DFT results

amorphous InGaZnO4 of low density (4.75 g/cm³), Zn atom (bonded to 4 O; 3.01 Å from the defect) at an O vacancy holding two H (charge 0; as two H on metals; the missing O was bonded to 1 In and 3 Zn; nearest metals Zn at 1.9 Å, In at 2.0 Å, Zn at 2.1 Å, Zn at 2.9 Å and Zn at 3.1 Å) by HSE06 on r2SCAN geometries (remark: such values missed their lab check; a learned potential made the glass) → ⁶⁷Zn quadrupole coupling C_Q (eQV_zz/h) 9.2 MHz